Computed values

DFT (PBEsol) run on monoclinic Si4Ti3V2 [P21/c], +0.75% biaxial strain in the (001) plane finished: volume per atom = 14.3 Å^3/atom
DFT (PBEsol) run on orthorhombic Hg2MgTe6Zn3 [Pmm2], at 2 GPa finished: volume per atom = 29.6 Å^3/atom
r2SCAN meta-GGA run on tetragonal Ga2Y3Zn [P4/mmm] finished: calculated electronic band gap = 0.00 eV
r2SCAN+D3(BJ) run on trigonal S6SnTaTi [P3m1], +0.5% uniaxial strain along [11-20] finished: volume per atom = 20.5 Å^3/atom
DFT (PBEsol) run on orthorhombic FeGaMn14 [Amm2] (remark: doubtful) finished: volume per atom = 10.5 Å^3/atom
r2SCAN-L run on Mg2Hf2SbAs [Cmcm], +1% biaxial strain in the (001) plane finished: D(E) averaged from about 0.4 eV below to about 0.4 eV above EF = 0.424 states/eV per atom
AM05 run on tetragonal AlBi2GaSn [P4/nmm] finished: D(E) averaged from about 0.4 eV below to about 0.4 eV above EF = 0.508 states/eV per atom
MS-PBEl run on rhombohedral AlGa2GdNi4 [R-3m] finished: D(E) averaged from about 0.2 eV below to about 0.2 eV above EF = 0.512 states/eV per atom, spin polarisation in the vicinity of the Fermi level = -8.84 %, largest single-site spin moment (m_max) = 6.918 Bohr magnetons
DFT (PBEsol) run on Sr5Cd [P4/mmm] (remark: without LO-TO splitting) finished: ω_max(Γ) = 109 1/cm
DFT (PBEsol) run on tetragonal Cs2I5Sc [P4/mmm] finished: lowest zone-center optical phonon frequency (negative if imaginary) = 20.95 1/cm, direction-averaged optical dielectric constant = 3.782, static refractive index n(0) averaged over directions = 1.945
HSE06 hybrid DFT run on monoclinic In4S4Si [Cc], -2% uniaxial strain along [010] finished: calculated electronic band gap = 0.88 eV
HSE06 hybrid DFT run on In3Y4BN8 [P3m1], at 2.5 GPa finished: ΔV/V = -1.851 %